Computed values

Calculations on the (111) facet of nickel disilicide (NiSi<sub>2</sub>) [No. 225] (t<sub>film</sub> = 15.7 Å) with DFT-LDA (remark: doubtful: it includes the strain energy of another functional's geometry) yield a surface energy of 1.3 J/m2.